Simulation summary

DFT (r2SCAN) predicts that CuAgSb in F-43m has a dip position in the reflection spectrum of 600 nm and a dip reflectance of 8 %.

DFT (r2SCAN) gives ZrTiAsP in P-6m2 a dip position in the reflection spectrum of 430 nm and a dip reflectance of 44 %.

DFT (r2SCAN) gives PtLi2 in P6/mmm a dip position in the reflection spectrum of 700 nm and a dip reflectance of 48 %.

DFT (r2SCAN) predicts that NbHfN2 in Pbcm has a dip position in the reflection spectrum of 650 nm and a dip reflectance of 34 %.

DFT (r2SCAN) gives Ga2ZnLa3 in P-3m1 a dip position in the reflection spectrum of 650 nm and a dip reflectance of 58 %.

DFT (r2SCAN) predicts that Zn6Rh in Cmmm has a dip position in the reflection spectrum of 580 nm and a dip reflectance of 48 %.

DFT (r2SCAN) predicts that Cd2BaLi2Ge2 in R-3m has a dip position in the reflection spectrum of 510 nm and a dip reflectance of 39 %.

DFT (r2SCAN) predicts that ThB3H12 in Fm-3c has a dip position in the reflection spectrum of 560 nm and a dip reflectance of 0.0 %.

DFT (r2SCAN) predicts that Au4AgBa in F-43m has a dip position in the reflection spectrum of 490 nm and a dip reflectance of 45 %.

DFT (r2SCAN) gives hcp scandium a dip position in the reflection spectrum of 740 nm and a dip reflectance of 51 %.

DFT (r2SCAN) predicts that Ru3FeV4 in Pmmm has a dip position in the reflection spectrum of 610 nm and a dip reflectance of 56 %.

DFT (r2SCAN) predicts that Ga4PdIr3La2 in P-4m2 has a dip position in the reflection spectrum of 620 nm and a dip reflectance of 49 %.